crystal; case; theory; remark; minimum W–F bond length [Å]; W-F bond length (max) [Å]; minimum adsorbate–substrate bond length d(W–O) [Å]; largest W(adsorbate)–O(surface) bond distance [Å]; height along the surface normal, measured from the adsorbate-free slab's topmost heavy atom [Å]
bare amorphous Al2O3; "W atom (in F5W; bonded to 5 F, and to 2 O of the surface) of reacted WF6 (split into F5W (on Al and O) and F (on Al)), coverage 0.90 per nm²"; r2SCAN+rVV10; "one small patch, and a learned potential made the glass; other products may be lower"; 1.84; 2.12; 1.89; 2.02; 1.5